CdSnS₂ (P4/mmm, No. 123), fixed CdPbS₂ cell by MS-PBEl -> density of states within about 0.2 eV of the Fermi level 0.161 states/eV per atom, mean Fermi velocity 6.592 10⁵ m/s
TaZrN (P4/nmm, No. 129) by optPBE-vdW -> density of states within about 0.2 eV of the Fermi level 0.669 states/eV per atom
δ-Pd₂Al₃, at a pressure of 1.5 GPa by HSE06 -> density of states within about 0.2 eV of the Fermi level 0.204 states/eV per atom
TaWV₂C₄ (P3m1, No. 156) by r²SCAN -> density of states within about 0.2 eV of the Fermi level 0.760 states/eV per atom
WGe₂ (P6₂22, No. 180) by TASK -> density of states within about 0.2 eV of the Fermi level 0.187 states/eV per atom
Mo₅Pt (Cmmm, No. 65) by PBEsol -> density of states within about 0.2 eV of the Fermi level 0.971 states/eV per atom, shear modulus (Hill average) 78.04 GPa, Young's modulus (Hill average) 214.2 GPa, Drude plasma energy (mean over directions) 5.027 eV, resistivity times mean free path, ρλ (mean over directions) 8.445 10⁻¹⁶ Ω m², Poisson's ratio (Hill average) 0.373
YZrLi₂ (Fm-3m, No. 225), fixed YZrZn₂ cell by HISS -> density of states within about 0.2 eV of the Fermi level 0.975 states/eV per atom
LuScTe (P4/nmm) by PBEsol -> density of states within about 0.2 eV of the Fermi level 0.849 states/eV per atom, shear modulus (Hill average) 34.85 GPa, Young's modulus (Hill average) 90.74 GPa, elastic constant C11 99.97 GPa, elastic constant C12 67.98 GPa, elastic constant C13 57.96 GPa
Zr₃SSeTe₄ (P3m1, No. 156), ε_biax = -1% in the (0001) plane by r2SCAN+rVV10 -> density of states within about 0.2 eV of the Fermi level 0.174 states/eV per atom, energy relative to the unstrained cell 1.635 meV/atom, mean in-plane stress, positive in tension -0.928 GPa
C15 TaV₂, uniaxial strain ε = -2% along [110] by HSE06 -> density of states within about 0.2 eV of the Fermi level 1.067 states/eV per atom, uniaxial stress, positive in tension -0.813 GPa
Cd₃In (Pm-3m, No. 221) by PBEsol -> density of states within about 0.2 eV of the Fermi level 0.323 states/eV per atom, mean Fermi velocity 13.76 10⁵ m/s, Drude plasma energy (mean over directions) 9.508 eV, resistivity times mean free path, ρλ (mean over directions) 8.325 10⁻¹⁶ Ω m²
MoSi2-type Au2Al (I4/mmm), +1% biaxial strain in the (110) plane by PBEsol -> density of states within about 0.2 eV of the Fermi level 0.235 states/eV per atom, mean Fermi velocity 11.60 10⁵ m/s, energy relative to the unstrained cell 1.972 meV/atom, mean in-plane stress, positive in tension 1.803 GPa